## C<sub>2</sub>H<sub>6</sub>N<sub>10</sub>O<sub>2</sub> (space group P-1), P = 4 GPa
rVV10 results
lowest zone-center optical phonon frequency (negative if imaginary): 71.57 1/cm